DFT results

formula  symmetry  method  refractive index calculated with the PBEsol functional  PBEsol birefringence
NaLi₂Cu₃Te₃  Imm2  PBEsol, on the structure from HSE06, of the electrons alone, at long wavelengths  3.366  0.018